{"compound": "MoN", "space_group": "Pnma", "system": "interstitial H, another low site, H next to 3 Mo and 4 N, 1.73 Å from the nearest ideal Mo site", "method": "DFT (r2SCAN)", "remark": "not checked against measurements", "relative energy (above r2SCAN's most stable site, which has H next to 3 Mo and 4 N; without zero-point energy) [eV]": 0.08}